First-principles data

gaseous (CH2SiCl2)2, name: 1,1,3,3-tetrachloro-1,3-disilacyclobutane by ωB97M-V without VV10//ωB97X-D3(BJ) => permanent electric dipole moment 0.04 D, mean static electronic polarizability volume α′ 18.3 Å^3